Computed values

- monoclinic GaB5Sb2As4 (space group Cm, No. 8): DFT (PBEsol) (remark: doubtful: it includes the strain energy of another functional's geometry) ΔE_mix vs. Cm GaB5As6 and Cm GaB5Sb6 40.95 meV/atom